Calculations on As$_{Si}$ (next to 3 Ge and 1 Si) in GeSi$_2$ (space group P3m1, No. 156) (on 1 of 16 sublattice sites) with DFT-LDA yield an energy of substitution of 0.40 eV.

With PBE+D3(BJ), we obtain for Fe$_{Nb}$ in NbWS$_3$Se (space group P3m1, No. 156) (on 1 of 4 sublattice sites) (remark: doubtful) a unit-cell edge length a of 3.213 Å, a lattice constant c of 12.18 Å, an average bond length at the dopant site (6 nearest neighbors) of 2.379 Å and a volume change per atom of -2.461 %.

With optB86b-vdW, we obtain for H$_{O}$ in quartz (SiO$_2$) (space group P3$_1$21, No. 152) (on 1 of 18 sublattice sites) (remark: doubtful: it includes the strain energy of another functional's geometry) an energy of substitution of 6.83 eV.

Calculations on V$_{N}^{0}$ (site 1 of 4) in AlB$_5$N$_6$ (space group R3, No. 146) (simulation box of 48 atoms) with PW91 yield a total magnetic moment per cell of 1 μB and a maximum spin magnetic moment on a single atom of 0.144 μB.

Calculations on W$_2$MoSi$_6$ (space group C222, No. 21) with HSE06 hybrid DFT yield a calculated E$_g$ of 0.36 eV.

Calculations on In$_2$CS (space group P3m1, No. 156) with DFT (PBEsol) yield a frequency of the lowest Γ-point optical mode (negative values denote imaginary frequencies) of 64.97 1/cm.

With r2SCAN meta-GGA, we obtain for Ba$_{La}$ in LaPd$_2$Ge$_2$ (space group I4/mmm, No. 139) (on 1 of 5 sublattice sites) an energy of substitution of 1.32 eV.

With PET-MAD-S 1.6 (machine-learned potential), we obtain for Ag$_{Hg}$ (site 1 of 2) in Hg$_5$In$_2$Te$_8$ (space group I$\bar{4}$m2, No. 119) (on 1 of 10 sublattice sites) an energy of substitution of 0.49 eV.

With DFT (PBE), we obtain for a (001) slab of ullmannite-type PdSbTe (d$_{slab}$ = 13.3 Å) a mean distance to the closest neighbouring atom of 2.705 Å, an extent of the slab's atomic coordinates along the surface normal of 11.63 Å and a shortest nearest-neighbor distance of 2.658 Å.

Calculations on NbSiC$_2$ (space group R3m, No. 160) with DFT (PBEsol) yield a density of states within about 0.2 eV of the Fermi energy of 0.467 states/eV per atom and a ⟨v$_F$⟩ of 3.322 10⁵ m/s.

Calculations on Li$_{Mg}$ in MgZnO$_2$ (space group Cm, No. 8) (biaxial ε$_∥$ = -2% on (10$\bar{1}$0), 25% Li) with revPBE+D3(BJ) (remark: doubtful: the moment doesn't fit the electron count, so bands are partly filled on this k-mesh) yield a total magnetic moment per cell of 0.554 μB and a maximum spin magnetic moment on a single atom of 0.121 μB.

Calculations on V$_{As}^{0}$ in B$_5$N$_2$P$_2$As (space group Cm, No. 8) (simulation box of 40 atoms) with DFT (PBE) yield a mean radial displacement of the defect's first coordination shell (positive outward) of -0.070 Å and a max. displacement of host atoms of 0.481 Å.